We ran transition-state theory on HSE06-D3(BJ)//r2SCAN+rVV10 on HfCl4 adsorbed on a full inhibitor layer of pyrrole (bound by pyrrole + OH* → C4H4N* + H2O; 3.3 per nm²) on a-HfO<sub>2</sub> slab with 6.7 surface OH per nm² (cell footprint 1.19 nm²) (remark: not checked against measurements; one patch of a glass that a learned potential made; with estimated vibrations) and found that its k<sub>B</sub> T² d ln k<sub>des</sub>/dT for molecular desorption at 250 °C is 1.08 eV, its base-10 logarithm of the rate constant for desorption of the intact molecule in s⁻¹ at 150 °C is 5.4, its base-10 logarithm of the rate constant for desorption of the intact molecule in s⁻¹ at 250 °C is 7.8 and its base-10 logarithm of the rate constant for desorption of the intact molecule in s⁻¹ at 350 °C is 9.5.